Compound, Space group, Case, Functional, Remark, Result
"ZrO2(-111) (monoclinic, hydroxylated, bridging OH at 4.5 nm⁻²)", -, "Cl atom (bonded to Zr of the surface; accepting an H bond from O) of intact adsorbed Si(nPr)Cl3, at a coverage of 0.75/nm²", HSE06 ΔSCF on r²SCAN+rVV10 geometries, "its lab check passed, but had no case like this; partly dissociated, with a bond stretched by over 18%; at best metastable, as a reacted form is lower; a bond of the surface opens", "core-level Cl 2p3/2 binding energy (from the vacuum level of the adsorbate-free surface, calibrated to one measured line) 203.17 eV"
reaction Mo(C6H6)2* → Mo(cyclo[CCHCHCHCHCH])(C6H6)* + H* on Si-terminated tetragonal MoSi2(112) precovered with 6.1 Cl per nm², -, cell cross-section 1.65 nm^2, harmonic transition-state theory on optB88-vdW//rev-vdW-DF2, "the same calculation in rev-vdW-DF2 missed its lab check on clean surfaces' barriers; the surface itself rearranges; includes a transfer of charge that depends on the cell, and is probably overstated; the layer rearranges into a higher form than its reference, and a lower one may exist; the search may have missed a lower arrangement of the layer; may include a further rebuilding of the surface; only an estimate, as no saddle converged; may be too fast, as any rise to the separated fragments isn't counted", log10 of the forward rate constant in s⁻¹ (200 °C) -1.9; log10 of the forward rate constant in s⁻¹ (300 °C) 0.3; log10 of the forward rate constant in s⁻¹ (400 °C) 2.0
Ta(CH3)3ClI + HI → Ta(CH3)3I2 + HCl (gas-phase protonolysis), -, -, CCSD(T)//ωB97X-D3(BJ), "the same calculation in ωB97M-V missed its lab check on activation energies; its basis overbinds saddles with such heavy atoms, so the barrier is probably too low", "activation enthalpy at 298 K (from separated reactants, singlet path) 50.7 kJ/mol"
"Si(100)-(2×1), with one NH2 and one H on each dimer, and every NH2 on the same side of the row", -, "C atom (bonded to 3 H and Al; one of 2 alike) of intact adsorbed AlMe2(OiPr), coverage 0.85 per nm²", r²SCAN ΔSCF on r²SCAN+rVV10 geometries, "its lab check passed, but had no case like this", "core-level C 1s binding energy (from the vacuum level of the adsorbate-free surface, calibrated to one measured line) 287.35 eV"
bare Cu(111) slab, -, "C atom (bonded to 3 H and C; one of 4 alike) of intact adsorbed (di-sec-butylamino)silane, at a coverage of 1.14/nm²", r²SCAN on r²SCAN+rVV10 geometries, -, Bader charge of C (ground state) 0.03 e; range of the initial-state C 1s shifts over the like atoms (highest less lowest) 0.19 eV
amorphous InGaO_x (In/Ga = 2/1), -, "In atom (with a share of the trapped electrons; neighbours O at 2.13, 2.19 and 2.40 Å; nearest metal In at 3.12 Å; 4.07 Å from the defect) at an O vacancy holding one H (charge -1; as H on metal; the missing O was bonded to 4 In; nearest metals In at 2.0 Å, In at 2.2 Å, In at 2.4 Å, In at 2.6 Å and Ga at 3.4 Å)", r2SCAN, "a learned potential made the glass; it may ionize in a larger cell; metals trap two of the electrons, and in HSE06 such forms are almost never as stable as charge +1; includes a lasting rearrangement of the glass", gain of s electrons in the atom's sphere (relative to the same atom without the defect) 0.35
β-silicon nitride, -, "substitutional Tc impurity at the Si site (TcSi), overall spin moment 0 μB when the defect charge is -3, 1 μB when it is -4, metastable arrangement when it is -4", HISS, one charge is never the lowest (negative U); an unsure charge correction; this method missed its lab check, transition level above valence band (-3/-4) 6.32 eV; transition level below conduction band (-3/-4) 0.31 eV
4H-SiC, P63mc, "Pt on Si's site, 4H polytype, charge 0, spin 1, on the hexagonal site of Si, about Cs symmetry, nucleus: C with 3 Si at 1.85 to 1.90 Å and 1 Pt at 2.03 Å, 2.03 Å from the atom with the most spin, mean of 2 alike", r²SCAN on HSE06 geometries, the ground state is unsure, net spin on the atom (in its Voronoi cell) 0.132 electrons
Zr_W in a-W36Si14N50, -, average over sites, PBEsol on r²SCAN geometries, not checked against measurements; a learned potential made the glass, substitution energy (against bulk Zr and bulk W) -2.23 eV
amorphous InGaO_x (In/Ga = 1/2), -, "mean spectrum of 8 random O atoms, sample 7, generated by quenching, no defect introduced, smeared by 1 eV, energy axis anchored to the peak position measured for ZnO", r²SCAN with a full core hole, not checked against measurements; a learned potential made the glass, peak cross-section of the O K-edge absorption (1st of 2 peaks) 0.98 Mb; peak cross-section of the O K-edge absorption (2nd of 2 peaks) 0.86 Mb
niobium phosphide (NbP), "I4_1md, tetragonal", "freestanding 0.67-nm-thick (100)-oriented thin film, 4 atomic planes, ordered array of 2.6 Cl adatoms per nm² on the upper surface, at 300 K, current flow in the [010] direction", r2SCAN, not checked against measurements, ballistic conductance per width (Fermi level shifted by -0.2 eV) 3.44 G₀/nm; ballistic conductance per width (Fermi level shifted by -0.1 eV) 3.28 G₀/nm; ballistic conductance per width (Fermi level shifted by +0.1 eV) 3.61 G₀/nm; ballistic conductance per width (Fermi level shifted by +0.2 eV) 3.25 G₀/nm
cubic SrTiO3, Pm-3m, Br on O's site, r²SCAN with HSE06 band edges, a further charge may be stable; this method missed its lab check, highest stable charge 1 e; lowest stable charge 0.00 e
monoclinic hafnium oxide, "P2_1/c, monoclinic", "substitutional La impurity at the Hf site adjacent to an interstitial Cu atom (La_Hf–Cu_i), overall spin moment 0 μB when the defect charge is +2, 1 μB when it is +1, metastable arrangement when it is +1", DD-r²SCAN, such values missed their lab check, vertical emission energy if radiative (electron capture at charge +2) 4.14 eV; vertical photoionization energy (electron release from charge +1) 6.35 eV
the reactant complex of the gas-phase ligand exchange TaH3Br2 + BH3 → TaH4Br + BH2Br, -, singlet, ωB97X-D3(BJ), -, H-B Mayer bond order (additional bond between the two reactants) 0.60; total Hirshfeld charge on the first reactant's atoms 0.05 e
elementary step Hf(NH3)Br* → HfBr* + NH3* on HfN(100) with mixed Hf/N termination, -, -, rev-vdW-DF2, this method puts whole depositions too far uphill, reaction energy (each species adsorbed separately) 0.08 eV
bixbyite indium oxide, -, "substitutional Br impurity at the O site (BrO), overall spin moment 0 μB when the defect charge is +3, 1 μB when it is +2", DD-r²SCAN, "the host also self-traps holes; such barriers missed their lab check, and real ones can be far lower", classical capture barrier from the configuration-coordinate curves (hole capture at charge +2) 0.33 eV
amorphous InZnO_x (In/Zn = 1/5), -, "O atom (neighbours Zn at 1.96 Å (which has 4 O), Zn at 1.99 Å (4 O), Zn at 2.00 Å (4 O), In at 2.12 Å (5 O)), defect-free, melt-quenched sample 5", r2SCAN, not checked against measurements; a learned potential made the glass, initial-state O 1s binding-energy shift (relative to its element's mean in the defect-free film) 0.01 eV
amorphous 1:2:1 indium-gallium-zinc oxide, -, "O atom (bonded to 3 Ga at 1.89 to 1.92 Å), defect-free, melt-quenched sample 5", r²SCAN with semicore states, such values missed their lab check; a learned potential made the glass, quadrupole coupling C_Q of ¹⁷O 5.80 MHz
gas-phase protolysis WH2Cp2 + (CH3)2NNH2 → WH(CH3N(CH3)NH)Cp2 + H2, -, -, transition-state theory with Eckart tunneling on r²SCAN-D4//ωB97X-D3(BJ), the same calculation in ωB97M-V missed its lab check on rates, "log10 of the rate constant in cm³ molecule⁻¹ s⁻¹ (100 °C, high-pressure limit) -50.7; log10 of the rate constant in cm³ molecule⁻¹ s⁻¹ (200 °C, high-pressure limit) -43.2; log10 of the rate constant in cm³ molecule⁻¹ s⁻¹ (300 °C, high-pressure limit) -38.3; log10 of the rate constant in cm³ molecule⁻¹ s⁻¹ (400 °C, high-pressure limit) -34.8"
rhodium silicide (RhSi), "Pnma, orthorhombic", "substitutional Sc impurity at the Si site (ScSi), rich limits from the elemental reference phases or the onset of spontaneous vacancy formation, neglecting secondary compound phases", RPBE on r²SCAN geometries, not checked against measurements, "solution energy (Rh-rich, Sc from bulk Sc) -0.70 eV; solution energy (Si-rich, Sc from bulk Sc) 0.88 eV"
interstitial O near the interface of SiO2 on 4H-SiC(11-20), -, "7.4 Å into the 4H-SiC from interface 2, bonded to 1 C + 2 Si at charge +2, bonded to 4 Si at charge -2", r2SCAN, one site in one model; one charge is only metastable; the same calculation in HSE06 missed its lab check, transition level above valence band of 4H-SiC (+1/0) -0.03 eV; transition level above valence band of 4H-SiC (0/-1) 3.02 eV
Sn_Ga near the interface of an a-SiO2 layer on a-InGaZnO4 (model #2), -, "4.8 Å into the amorphous InGaZnO4 from interface 1, at a site bonded to 5 O, Fermi level at the VBM of amorphous InGaZnO4, against grey Sn and α-Ga", HISS, one site in one model; a hybrid's energy for a metal is a doubtful reference; not checked against measurements, formation energy (charge +1) -1.80 eV
an N vacancy with added F near the interface of Al2SiO5 on GaN(0001), -, "1.5 Å into the GaN from interface 1, the Ga face, (0001), of GaN against Al2SiO5", HISS, one site in one model; its depth differs with its charge; the same calculation in HSE06 missed its lab check, transition level above valence band of GaN (+2/0) 2.77 eV
amorphous InGaO_x (In/Ga = 1/1), -, "Ga atom (bonded to 4 O; 3.98 Å from the defect) (the higher in coupling of 2 such) at an O vacancy (charge 0; the missing O was bonded to 1 In and 2 Ga; nearest metals Ga at 1.5 Å, Ga at 1.7 Å, In at 2.3 Å, In at 3.5 Å and In at 3.6 Å)", HSE06 on r²SCAN geometries, such values missed their lab check; a learned potential made the glass, quadrupole coupling C_Q of ⁷¹Ga 22.1 MHz
SiO2 on the polar faces of GaN, -, Si atom (bonded to 4 O at 1.61 to 1.63 Å; 2.9 Å from the defect's centre; 5.3 Å into the amorphous SiO2 from the interface at the N face (000-1) of GaN) at an O vacancy (charge +2; 2.7 Å into the amorphous SiO2 from the interface at the N face (000-1) of GaN) in a stack, PBEsol ΔSCF on HSE06 geometries, atoms' shifts narrowly missed their lab check; one small model of the interface; the frozen core made Si's shifts 12% too large in test molecules, core-level Si 2p binding-energy shift (relative to the same atom without the defect) 0.69 eV; initial-state part of the Si 2p shift (relative to the same atom without the defect) 0.61 eV; final-state (screening) part of the Si 2p shift (relative to the same atom without the defect) 0.08 eV
α-cristobalite SiO2(101) surface with 4.9 single silanol groups per nm², -, "band of the O-H stretch of OH bonded to Zn (one mode per cell) at the reacting site before the step Zn-O-H* + Hf(NMe2)4 → Zn-O-Hf(NMe2)3* + HNMe2 (earlier: ZnMe2 binds at O-H and loses Me as CH4, then H2O replaces the grafted group's Me with OH, releasing CH4), supercell cross-section 1.6 nm²", rev-vdW-DF2, not checked against measurements, "infrared intensity (per cell, field normal to the surface) 4.4 km/mol"
a free-standing (101) film of 6 cation layers cut from tetragonal (P42/nmc) HfO2, -, "indexed on a 3.6 × 3.6 × 5.2 Å cell, with 2 H2O taken up on each face, doped with 2 La for Hf and 1 O vacancy per 45 Å² cell, dopants in the second cation layer at the face with the lower vacuum level before doping", r²SCAN+rVV10, not checked against measurements; sensitive to the arrangement of H; the k-mesh can miss a band edge, ionisation energy (face with the higher vacuum level before doping) 6.91 eV; ionisation energy (face with the lower vacuum level before doping) 6.63 eV; electron affinity (face with the higher vacuum level before doping) 2.76 eV; electron affinity (face with the lower vacuum level before doping) 2.48 eV; calculated band gap (counting any surface states) 4.15 eV
trinickel silicide (Ni3Si), "Pm-3m, cubic", "Ta diffusion by exchange with a vacancy, substitutional on the Ni site, paired with V_Ni", r2SCAN, this method missed its lab check; an upper bound, activation energy of diffusion at a fixed vacancy concentration 0.78 eV
migration of the H atom deeper into W at its (100) surface, -, "H at 1.2 at./nm², from its strongest binding site up to 2.15 Å under the surface to its strongest 2.15 to 4.3 Å under it, uncorrected for tunneling", BEEF-vdW + harmonic transition-state theory on rescaled rev-vdW-DF2 geometries and vibrations, the same calculation in rev-vdW-DF2 missed its lab check, log10 of the rate constant in s⁻¹ (200 °C) 8.8; log10 of the rate constant in s⁻¹ (300 °C) 9.6; log10 of the rate constant in s⁻¹ (400 °C) 10.1
(0001) surface of rhenium carrying 1.0 O per nm² on the terrace, -, "etch step *Re + *O → ReO(g) (the Re is an adatom, and takes O from the terrace), 1.05 nm^2 surface supercell", r²SCAN+rVV10, the open-shell product is less sure, zero-point correction to the reaction energy (to the separated products) -0.06 eV
SiH(CH3)3(ads) → Si(CH3)3(ads) + H(ads) on Ir(111) at a Si precoverage of 7.8 nm⁻², -, cell cross-section 1.03 nm^2, rev-vdW-DF2, this method missed its lab check on clean surfaces' barriers; the clean surface's value is doubtful, "energy of the transition state less that on the clean surface, both relative to the gas 0.17 eV"
amorphous hydrogenated carbon (a-C:H) containing 36 at.% hydrogen (C96H54 model), -, "reaction C-C + HBr → C-Br + H-C of one molecule with one C-C bond, at one 1.58 Å bond picked for a low transition state, with the attacked C bonded to 4 C, and the leaving C to 1 H and 2 C at angles of 110° and 125° to the bond", r²SCAN+rVV10, the glass is a bond-switching model; the molecule is no longer intact at the start, zero-point correction to the energy of the molecule beside the bond before it reacts (relative to the free gas and the empty glass) 0.17 eV